Simulation summary

| compound | system | method | remark | thermodynamically stable charge state for all Fermi levels in the GaAs gap [e] |
|---|---|---|---|---|
| an O vacancy near the interface of Al2O3 on As-terminated GaAs(001) | 1.8 Å into the amorphous Al2O3 from interface 1, the upper As-terminated (001) face of GaAs against Al2O3 | HSE | one site in one model; shallow levels aren't counted | 0.00 |